Calculated properties

## gaseous Mn(EtCp)2, name: bis(ethylcyclopentadienyl)manganese
binary-encounter-Bethe (BEB) theory on G0W0 levels//ωB97X-D3(BJ) results
remark: not checked against measurements; a ground state's spin is unsure
total ionisation cross section σ_ion for 50 eV electrons: 39.0 Å²
total ionisation cross section σ_ion for 70 eV electrons: 41.1 Å²
total ionisation cross section σ_ion for 100 eV electrons: 40.0 Å²
total ionisation cross section σ_ion for 200 eV electrons: 32.0 Å²
total ionisation cross section σ_ion for 500 eV electrons: 19.0 Å²
total ionisation cross section σ_ion for 1000 eV electrons: 11.6 Å²

## amorphous HfO2 with a surface OH density of 6.7 nm⁻², Ge atom (in Cl3Ge; bonded to 3 Cl, and to O of the surface) of reacted GeCl4 (split into Cl3Ge (on O) and Cl (on Hf)), coverage 0.84 per nm²
HSE06 ΔSCF on r²SCAN+rVV10 geometries results
remark: its lab check passed, but had no case like this; one small patch, and a learned potential made the glass; a 3p hole stands in for the 3d one; other products may be lower
Ge 3d5/2 binding energy (referenced to the vacuum level of the adsorbate-free surface, calibrated to one measured line): 37.46 eV

## wurtzite AlN with Zn on 8.33% of the cation sites and Sn on 8.33% of the cation sites, stress-free, one quasi-random Al40Zn4Sn4N48 cell, uniform polarization reversal through the layered hexagonal structure
r²SCAN+rVV10 results
remark: this method missed its lab check; real films switch at far lower fields
ideal coercive field from the steepest point of the switching energy profile, forward: 30.2 MV/cm
homogeneous-switching coercive field from the path's steepest slope, backward: 30.1 MV/cm

## zirconium orthosilicate (ZrSiO4) (I4_1/amd, no. 141), La_Zr-P_Si pair, charge -2, atom: O with 1 P at 1.57 Å, 1 Zr at 2.25 Å and 1 La at 2.35 Å, 1.5 Å from the defect
PBEsol ΔSCF on r²SCAN geometries results
remark: such values missed their lab check
change in oxygen 1s binding energy from its perfect-crystal value: -0.46 eV

## a-InGaZnO4 model prepared by cooling at 270 K/ps, O atom (bonded to 2 In and 1 Zn; to 2 In and 2 Zn without the defect; 2.32 Å from the defect) at an O vacancy with one H 4.0 Å away (charge -1; as H on metal; the missing O was bonded to 2 In and 1 Ga; the metals nearest to the vacant site are Zn at 1.7 Å, In at 2.0 Å, In at 2.5 Å, Zn at 3.0 Å and Ga at 3.5 Å)
DFT (r2SCAN) results
remark: such values missed their lab check; a learned potential made the glass; it may ionize in a larger cell; metals trap two of the electrons, and in HSE06 such forms are almost never as stable as charge +1
¹⁷O quadrupolar coupling constant C_Q: 6.24 MHz
quadrupole asymmetry parameter η: 0.29

## 4H-silicon carbide, Si_C-Va_C pair, in its lowest form at each charge
hybrid DFT (HSE06) results
remark: not checked against measurements
transition level ε(2+/1+) measured from the VBM: 1.26 eV
pressure coefficient of ε(+2/+1) − EV: -7 meV/GPa
d(EC − ET)/dp, +2/+1 level: 10 meV/GPa

## molybdenum at a Σ5 coincidence-site-lattice symmetric tilt boundary in fcc Cu, (210) plane and [001] tilt axis, 1.17 solute atoms per nm²
DFT (r2SCAN) results
remark: this method missed its lab check
energy change on moving the solute from its most stable bulk Cu site to the most stable segregation site (negative if bound): -0.39 eV

## 6-cation-layer rutile (P42/mnm) GeO2(101) slab in vacuum, 2×1 cell, with 5 HF taken up on each face per 46 Å² cell
r²SCAN on r²SCAN+rVV10 geometries results
remark: not checked against measurements; some molecules are loosely bound and turn easily; sensitive to the arrangement of H
abs(E_vac(top face) − E_vac(bottom face)): 0.52 eV

## a free-standing (001) film of 10 cation layers cut from rutile (P42/mnm) TiO2, 2×2 cell, with 3 × (O added as a peroxide) on each face per 84 Å² cell
r²SCAN on r²SCAN+rVV10 geometries results
remark: not checked against measurements
specific surface energy (mean of both faces, relative to the crystal and free O2 at 0 K): 1.66 J m⁻²
reaction energy per O added to the bare film as a peroxide from O2 (negative if favourable): 0.387 eV
abs(E_vac(top face) − E_vac(bottom face)): 0.01 eV

## MFM capacitor at V = 0 (film: Pca21 Hf0.5Zr0.5O2 (001), both electrodes: W (110)), 8 cation planes thick, ordered alloy, bcc W strained to fit the film, abrupt single-domain model, polarization counted from cubic fluorite, with 1 O added for each outermost cation at its top interface, polarized away from the top interface
r²SCAN+rVV10 results
remark: not checked against measurements
out-of-plane electric field in the film (negative when opposite to the polarization): 0.0 MV/cm

## β-Ga2O3 (C2/m), Li on Ga's site next to Sn on Ga's site, charge 0, spin 1/2, on the Ga site with 6 O at a mean 2.00 Å and the Ga site with 6 O at a mean 2.00 Å, about C1 symmetry, nucleus: Sn with 6 O at 1.96 to 2.14 Å, part of the defect, 4.79 Å from the atom with the most spin
hybrid DFT (HSE06) results
net spin within the atom's Voronoi cell: 0.000 electrons

## a-In-Zn-O (cation ratio In:Zn = 1:1), O atom (neighbours Zn at 1.92 Å (which has 4 O), In at 2.10 Å (5 O), In at 2.25 Å (7 O)), defect-free, quenched sample 7
DFT (r2SCAN) results
remark: not checked against measurements; a learned potential made the glass
O 1s binding energy shift without final-state effects, relative to the O average in the defect-free film: -0.14 eV

## bare tetragonal SrTiO3(001), TiO2-ended, ordered monolayer of the thiol C6H6S (R-SH → RS* + H*, R = phenyl, H* on a surface anion)
BEEF-vdW on rev-vdW-DF2 geometries results
remark: not checked against measurements; a small difference, which magnifies errors
grafting energy per additional molecule between grafting densities of 2.20 and 3.30 nm⁻² (negative = favourable): -0.2 eV

## indium(III) phosphide (InP) (F-43m, no. 216), silicon on the phosphorus sublattice at the In-core 90° Shockley partial dislocation, Burgers vector 1/6⟨112⟩, line along ⟨110⟩, glide plane (111), core structure: glide set, with the double-period reconstruction, one defect per 16.7 Å of line
dielectric-dependent r²SCAN hybrid on r²SCAN geometries results
remark: the same calculation in r2SCAN missed its lab check in Si; includes the potential of a charged line, which depends on the cell
binding energy to the dislocation, positive if they attract, Fermi level 64% of the way up the gap, charge +1 at the core and -1 in the bulk: 0.49 eV

## copper dialuminide (CuAl2) (I4/mcm, no. 140), Ru_Cu-C_i pair, θ phase structure, 96-site supercell, 2.39 Å apart, sharing 2 host neighbours, C beside 4 Al
DFT (r2SCAN) results
remark: not checked against measurements
E_bind (> 0 attractive, < 0 repulsive): 0.210 eV

## HZO (HfZrO4) (Pc, no. 7), Rh_Hf defect, polar orthorhombic phase, Hf and Zr in alternate (001) planes, charge +1, spin 1, about C1 symmetry, nucleus: Zr with 7 O at 2.03 to 2.33 Å, 3.4 Å from the atom with the most spin
r²SCAN on HSE06 geometries results
remark: not checked against measurements; the sign means little, as η is near 1
e²qQ/h (⁹¹Zr): -25.5 MHz

## alpha-quartz silicon dioxide, P_Si-Sn_Si pair, charge 0, spin 1/2, about C1 symmetry, nucleus: O with 1 P at 1.49 Å and 1 Sn at 2.17 Å, 2.17 Å from the atom with the most spin
r²SCAN on HSE06 geometries results
quadrupolar coupling constant χ of oxygen-17: -4.80 MHz
net spin within the atom's Voronoi cell: 0.138 electrons

## monolayer of MoS2, then modified (added H: 1.4 per nm²), recoil ejection of SH from the surface, kick along the outward normal to the group SH as a whole, which has 3 S-Mo bonds to the surface and whose S lies 1.06 Å below the highest atom, 1.40 nm² cell at 0 K
r²SCAN molecular dynamics results
remark: not checked against measurements
threshold energy for recoil ejection: 3.34 eV
threshold recoil energy normalized to the frozen-atom removal energy: 1.11

## antiparallel bilayer of GaSe-type InS on SnSe2 with its upper layer shifted 5/12 of the cell's long diagonal from AbC CbbC stacking, sites lettered from the bottom, anions in capitals, strained to a common lattice, AbC AccA is at 1/3
r²SCAN+rVV10 results
remark: not checked against measurements
energy relative to AbC AccA stacking: 9.56 meV per unit cell
vertical separation between the closest atomic planes of neighboring layers: 3.174 angstrom
electrostatic potential difference (vacuum above minus vacuum below): 4.1 mV

## PZT 50/50 (Pb2ZrTiO6) (R3m, no. 160), Fe_Ti defect, with the pure elements as reservoirs
rev-vdW-DF2 with HSE06 band edges results
remark: not checked against measurements
formation energy (EF = Eg/2): 5.81 eV
thermodynamically stable charge state at EF = E_VBM + Eg/2: -1 e

## rhombohedral (R3m) InGaZnO4 in which 4% of the In is replaced by W ([W] = 4.9×10²⁰ cm⁻³), crystal with Ga and Zn in separate layers, periodic array of neutral dopants, at the undoped r2SCAN lattice, site symmetry 3m, no spin-orbit coupling
LAK on r²SCAN geometries results
remark: not checked against measurements
calculated energy gap of the pure host crystal: 1.980 eV

## the reaction Ir(acac)(CO)2* → Ir(CO)2* + acac* on Ir(211) precovered with 7.7 CO per nm², 1.82 nm² cell, acac: acetylacetonate
harmonic transition-state theory on r²SCAN+rVV10//rev-vdW-DF2 results
remark: the same calculation in rev-vdW-DF2 missed its lab check on clean surfaces' barriers; an adsorbed state may be short-lived; it may split as it lands; may be too fast, as any rise to the separated fragments isn't counted
log10 of the forward rate constant in s⁻¹ at 200 °C: 11.0
log10 of the forward rate constant in s⁻¹ at 300 °C: 11.5
log10 of the forward rate constant in s⁻¹ at 400 °C: 11.8

## the aqueous oxidation of the Si-Si bond of SiH(SiH3)F-SiH3 (a cluster model of silicon) by peracetic acid with HF, 3 further explicit waters, etchant at 1 mol/L, its parts already together, multistep oxidation
LC-ωPBE-D3(BJ)/SMD//B3LYP-D4 results
remark: this method missed its lab check; in ωB97M-V/SMD it lies below a neighboring minimum, so is no barrier from that side
first transition-state free energy with respect to infinitely separated reactants (silicon–oxygen bond formation and hydrogen transfer, 25 °C): 36.1 kJ mol⁻¹

## six-coordinate site of α-AlF3(01-12), reaction Al(dmae)3* → Al vacancy + Al(dmae)3(g) (dmae = 2-dimethylaminoethoxide) at a top Al atom (originally bonded to 6 F), 1.92 nm² cell
RPBE//r²SCAN+rVV10 results
remark: not checked against measurements; a state may be metastable
energy change on desorption of the etch product: 1.23 eV

## aqueous cleavage of the Si-O bond of SiF-O at a corner of the cage Si4O6, whose other corners bear H (a cluster model of SiO2) by water (helped by H3PO4), 3 further explicit waters, etchant at 1 mol/L, associative path
LC-ωPBE-D3(BJ)/SMD//B3LYP-D4 results
remark: this method missed its lab check
relative Gibbs energy of the post-reaction complex (25 °C, separated reactants as zero): -65.9 kJ mol⁻¹

## In-doped SrHfO3 perovskite with 1 In on Hf sites and 1 interstitial hydrogen per 8 f.u., lowest arrangement found, stress-free, space group P1
HSE06 on r²SCAN+rVV10 geometries results
remark: not checked against measurements
calculated band gap: 5.59 eV

## free-standing (111) slab of monoclinic (P21/c) ZrO2 with 6 cation layers, bare, doped with 1 Sr for Zr and 1 O vacancy per 49 Å² cell, dopants in the outermost cation layer
r²SCAN on r²SCAN+rVV10 geometries results
remark: the same calculation in r2SCAN+rVV10 missed its lab check
segregation energy from the film center, negative if favorable: -1.947 eV per Sr

## adsorbate-free Pt(111), Cl atom (bonded to 3 Pt of the surface) of the adsorbed product of the step TiCl4 → TiCl3* + Cl*, coverage 0.94 per nm²
r²SCAN+rVV10 results
remark: the program warned about the relaxation's electronic state; the product may have lower forms
smallest r(Cl–Pt) to a substrate atom: 2.45 angstrom
maximum Cl–Pt bond distance to the substrate: 2.48 angstrom
height above the topmost non-hydrogen atom of the adsorbate-free surface: 1.8 angstrom

## a-In-Zn-O (cation ratio In:Zn = 1:2), O atom (bonded to 2 In and 2 Zn; 3.78 Å from the defect) at interstitial H (charge -1; as a hydroxyl; nearest metals Zn at 2.2 Å, In at 2.5 Å, Zn at 2.5 Å, Zn at 2.6 Å and Zn at 2.7 Å)
DFT (r2SCAN) results
remark: not checked against measurements; a learned potential made the glass; it may ionize in a larger cell; metals trap two of the electrons, and in HSE06 such forms are almost never as stable as charge +1; includes a lasting rearrangement of the glass; without the cell's charged background, about 0.2 eV higher per unit of positive charge; with the core hole its sign may differ
O 1s binding energy shift without final-state effects, relative to the O average in the defect-free film: -0.34 eV
initial-state contribution to the O 1s binding energy shift, referenced to the same atom with no defect present: -0.32 eV

## post-reaction complex of the gas-phase protolysis Ir(CH3O)F5 + CH3OH → Ir(CH3O)2F4 + HF, quartet
ωB97X-D3(BJ) results
H-F bond distance (bond that forms during the reaction): 0.94 angstrom
Mayer bond order for the hydrogen–fluorine bond established in the course of the reaction: 0.92

## cyclo[C(CH2CH3)(SiI3)CHCHCHCH] adsorbed on Ni/Si-terminated NiSi(010) (axes b < a < c)
optB88-vdW//rev-vdW-DF2 results
remark: the same calculation in rev-vdW-DF2 missed its lab check
adsorption energy ΔE_ads (exothermic negative): -2.17 eV
formation energy w.r.t. CH4(g) + SiH4(g) + HI(g) + H2(g): 2.73 eV

## initially unpassivated GaAs(110) with bromine adsorbed to an areal density of 11.8 atoms/nm², reaction HBr(g) → Br(surface) + 1/2 H2(g), 1.35 nm² cell
HSE06//r²SCAN+rVV10 results
remark: r2SCAN+rVV10 missed its lab check on metals; a rebuilt layer, which a real surface needn't reach
integral reaction energy at this coverage, averaged from zero coverage: -0.61 eV